DFT results

KO6TeV [P3, trigonal] | a learned potential, which relaxed it where DFT didn't | relaxed volume (MLIP only): 14.55 Å³/atom | E_form (relaxed and evaluated with an ML potential): -1.763 eV atom⁻¹ | energy above the hull after geometry optimization with a machine-learning force field alone: 53 meV per atom
Ge–45% Si alloy with aluminum doping of 10^16.6 cm⁻³, grown at 600 °C under a hydrogen partial pressure of 10^−1 bar and post-annealed at 300 °C | VASP (PBEsol with hybrid band edges) | log10 of the free hole concentration p in cm⁻³: 16.59 | acceptor energy level: 0.0185 eV | supersaturation (μ − μ_sat): -0.654 eV
BaZn2 [Imma, orthorhombic], (011) surface plane | RPBE | DFT-RPBE NH3 dissociation barrier starting from the gas-phase molecule: 0.76 eV | dissociation barrier of adsorbed NH3 (RPBE): 1.15 eV | DFT-RPBE transition state energy for dissociative chemisorption of NH3: 0.76 eV | ΔE_ads of undissociated NH3 at the RPBE level: -0.38 eV | RPBE dissociative adsorption energy of NH3 (adjacent fragments): -0.24 eV
beta-ZrSi [Cmcm], interstitial He | r²SCAN | binding energy of a single interstitial He atom: -3.60 eV | effective volume of one added helium atom: 6.8 Å3 | change in total cell magnetisation on addition of one helium atom: 0.00 Bohr magnetons
BaNiSn2 [Cmcm, orthorhombic], (110) surface plane, no spin | r²SCAN | specific surface energy: 0.6 J m-2
Co2DySi2 [I4/mmm, tetragonal] | r²SCAN (remark: 4f moments left out) | net magnetization: 0.0 μB per atom
BaGd3Pt4 [Pmmn, orthorhombic], interstitial H (H_i) | r²SCAN | binding energy of a single interstitial H atom: 0.25 eV | effective volume of one added hydrogen atom: 13.1 Å3 | change in total cell magnetisation on addition of one hydrogen atom: -58.94 Bohr magnetons
Cr³⁺:Cs2NaInF6 (p = 3 GPa) | VASP and PySCF (embedded CASSCF) | energy of the ²E state: 2.443 eV | ⁴A_2g → ⁴T_2g absorption peak: 1.760 eV | emission energy: 1.422 eV
NRhSbTh [P4/nmm, tetragonal], (001) surface plane | PET-MAD | ΔE_ads of undissociated N2 (relaxed and computed with an ML potential): -1.14 eV
S2Th3 [I4/mmm, tetragonal] | GGA-PBE | formation energy per atom: -1.4 eV atom⁻¹
RuSiTm [P4/nmm, tetragonal], (001) surface plane | RPBE (remark: on (001), nearest to Si) | RPBE dissociative adsorption energy of N2 (adjacent fragments): -1.85 eV
LuSbTh [I4/mmm, tetragonal] | r²SCAN+rVV10 | energy above the lowest-energy combination of other phases: 51 meV per atom | density of states at the Fermi level: 0.79 per eV per atom
delafossite AgO2Sc | r²SCAN+rVV10 | formation energy per atom: -2.5 eV atom⁻¹
Nb2CSe2 [R-3m] | r²SCAN+rVV10 | formation energy per atom: -0.9 eV atom⁻¹
Na3ScV2O8 [C2/m] | r²SCAN | crystal density: 3.12 g/cc | energy above the lowest-energy combination of other phases: 1 meV per atom | cohesive energy: 5.54 eV atom⁻¹
SbSnTe [P3m1, trigonal] | r²SCAN+rVV10 | crystal density: 6.40 g/cc | energy above the lowest-energy combination of other phases: 17 meV per atom | cohesive energy: 3.09 eV atom⁻¹
La3Ac2Ni6Si6 [I4/mmm], no spin | r²SCAN+rVV10 | crystal density: 6.97 g/cc | cohesive energy: 5.33 eV atom⁻¹ | density of states at the Fermi level: 0.756 per eV per atom
Al6CaTb [P-6m2, hexagonal] | r²SCAN | formation energy per atom: -0.3 eV atom⁻¹
Ca2IO4P [P21/c, monoclinic] | r²SCAN | calculated smallest direct band-gap energy E_g,dir: 4.82 eV
Sb in Cu at 392 °C and −1.5 GPa | VASP (PBE) (remark: positive pressure is hydrostatic tension) | solute–vacancy exchange migration energy E_m: 0.447 eV | solute relaxation volume: 12.3 Å3 | pre-exponential frequency factor: 3.14 THz | log10 of the impurity diffusion coefficient in cm² s⁻¹: -13.26
Ce2H2N6Th3 [R-3m, rhombohedral] | r²SCAN+rVV10 | formation energy per atom: -1.6 eV atom⁻¹
BiCs3Te4 [P1, triclinic] | r²SCAN+rVV10 | V/N: 45 Å³/atom
calcium hydride iodide [P4/nmm, tetragonal] | r²SCAN+rVV10 | calculated energy gap: 3.6 eV
WS2 with 5% WSe2, doped with 10^19 cm⁻³ Ta, grown at 525 °C with anion share 0.6 and 10^0 bar of hydrogen | VASP (PBEsol with hybrid band edges) (remark: hydrogen from H2 or its compound with the anion, whichever gives it the lower chemical potential; in holes, at the solubility limit) | log10 doping limit (cm⁻³): 19.47